[r2SCAN+rVV10] face-centered cubic Ag(100) grown on cubic LiBr(100): shortest nearest-neighbour distance across the interface = 2.98 angstrom, interface dipole Δ = 0.542 eV
[r2SCAN+rVV10] tetragonal CaMoO₄(101) grown on cubic Si(111), coincidence cell 4: shortest nearest-neighbour distance across the interface = 1.70 angstrom